Computed values

crystal & space group & theory & remark & enthalpy of formation [eV/atom] \\
\hline
ordered Mg$_{0.4}$Hg$_{0.4}$Zn$_{0.2}$Te & #160 & GGA-PBEsol & - & -0.33 \\
CoAg$_{2}$Cu & #123 & r²SCAN & - & 0.28 \\
ZrTaCoSi2 & I-4m2 & r²SCAN & - & -0.46 \\
Ti$_{2}$HfIr$_{2}$CoAl$_{2}$ & #115 & r²SCAN & - & -0.69 \\
Si6H12N3OP & R3m & MS1 & doubtful: it includes the strain energy of another functional's geometry & -0.34 \\
ordered Sn$_{1.5}$Si$_{0.5}$C$_{3}$ & #160 & TPSS & doubtful: it includes the strain energy of another functional's geometry & 1.18 \\
MgLa$_{2}$Li$_{3}$Al$_{4}$ & #115 & GGA-PBEsol & - & -0.14 \\
Sc$_{3}$Sb$_{2}$Te & #194 & HSE06 & doubtful: it includes the strain energy of another functional's geometry & -1.23 \\
Bi$_{2}$Ge$_{2}$O$_{7}$ & #12 & LDA & - & -1.66 \\
Sn2Cd2S3Se & Pmm2 & HSE06 & - & -0.37 \\
Cr$_{6}$CoNi & #187 & r²SCAN & doubtful: it includes the strain energy of another functional's geometry & 0.54 \\
SrSnTeO$_{6}$ & #149 & HSE06 & - & -1.87 \\
Mn$_{3}$AsCl$_{2}$Br & #6 & GGA-PBEsol & - & -0.34 \\
AgCu$_{4}$NiBi$_{2}$ & #6 & GGA-PBEsol & - & 0.13 \\
Ta6GaSi & P-6m2 & r²SCAN & - & -0.06 \\
ReNi$_{4}$ & #87 & rMS-RPBEl & - & -0.04 \\
SnGe$_{2}$O$_{6}$ & #162 & LDA & - & -2.02 \\
ordered Cd$_{0.5}$Mg$_{0.5}$Se$_{0.5}$Te$_{0.5}$ & #160 & SG4 & - & -0.69 \\
TaW$_{7}$ & #65 & AM05 & doubtful: it includes the strain energy of another functional's geometry & -0.04 \\
MoCo$_{2}$Pt & #123 & r2SCAN-L & doubtful & 0.00 \\
Cs$_{2}$NiTeO$_{6}$ & #164 & GGA-PBEsol & - & -1.29 \\
Zr$_{8}$Ir$_{5}$RhMn$_{2}$ & #8 & HSE06 & doubtful: it includes the strain energy of another functional's geometry & -0.73 \\
Zr$_{3}$AlC & #221 & N12 & - & -0.59 \\
CsAcSe$_{2}$ & #194 & GGA-PBEsol & - & -1.79 \\